Computed values

When the Fe-Co-Al compound Fe3Co4Al in P4/mmm, tetragonal is calculated with r²SCAN, the μ_0M (r2SCAN) is 1.90 T.